With PBEsol, we obtain for Cu on Nb's site at the 1/2⟨111⟩ screw dislocation in Nb (Im-3m) (Burgers vector 1/2⟨111⟩, line along ⟨111⟩, one defect per 8.5 Å of line) a shortest interatomic distance to Cu in the bulk crystal of 2.80 Å and a q_Löwdin(Cu), bulk of 0.63 e.